According to PET-OMat-S+D3(BJ) (machine-learned potential), Ga2SeS [Cm] (-2% uniaxial strain along [100]) (remark: doubtful: it relaxed to a cell whose proportions differ from the given one's by over 8%) has a mean atomic volume of 23.1 A^3/atom.
According to SevenNet-l3i5 (machine-learned potential), Ti<sub>2</sub>N<sub>2</sub>S [Cmc2<sub>1</sub>, #36] (+2% [001] uniaxial strain) has a mean atomic volume of 18.5 A^3/atom.